{"compound": "ordered ZrSSe0.5Te0.5", "space_group": "Pm", "system": "2D sheet, 1 layer", "method": "DFT-LDA", "remark": "doubtful", "vacuum work function [eV]": 5.18}
{"compound": "(100)-oriented RhO2 surface", "space_group": "P4_2/mnm", "system": "8.9 Å film", "method": "DFT (PBEsol)", "vacuum work function [eV]": 6.35}